Crystal, Case, Method, Remark, Angle of its flight from the normal (as the HfBr3(OH) comes clear) [degrees], Kinetic energy of its lateral motion (as the HfBr3(OH) comes clear) [eV], Kinetic energy of its rotation and vibration (as the HfBr3(OH) comes clear) [eV], Kinetic energy of the slab (as the HfBr3(OH) comes clear) [eV], Largest displacement in the slab (as the HfBr3(OH) comes clear) [Å]
"a-HfO₂ dosed with 7.5 HBr per nm², starting from the bare surface", "recoil ejection of HfBr3 from the surface, kick along the outward normal to the group HfBr3 as a whole, which has 2 Hf-Br and 1 Hf-O bonds to the surface and whose Hf lies 1.29 Å below the highest atom, 1.19 nm² cell at 0 K, one trajectory after a recoil of 3.584 eV", r2SCAN molecular dynamics, "may be off, as the trajectory didn't conserve energy well; a learned potential made the glass", 16, 0.05, 0.53, 0.70, 2.50